Calculated properties

Crystal; Symmetry; System; Theory; Remark; Result
homoepitaxial Al adatom on fcc Al(100); -; bulk-terminated surface; DFT (PBEsol); the same calculation in r2SCAN missed its lab check; "energy barrier to migration 0.28 eV; activation energy of diffusion, formation plus migration 0.79 eV"
ordered Hf₀.₅Zr₀.₅O₂; No. 7; Feᵢ migration, an ordered alloy, path: the lowest for long-range travel along one line, charge +3; r2SCAN meta-GGA; "a change of spin could lower the barrier; not checked against measurements"; E_mig 3.21 eV
CoSi2; Fm-3m; Co-Si divacancy; RPBE; the same calculation in r2SCAN missed its lab check on diffusion in compounds; "E_mig 0.95 eV; activation enthalpy of diffusion, ΔHf + ΔHm, at stoichiometry and 300 °C 3.61 eV"
Rh vacancy in the (110) surface of fcc Rh; -; larger periodic cell containing 160 sites, ideal bulk-truncated surface; RPBE; the same calculation in r2SCAN missed its lab check on pure metals' adatoms; "migration barrier parallel to [1̄10] 1.07 eV; energy barrier to migration at right angles to [1̄10] 1.38 eV"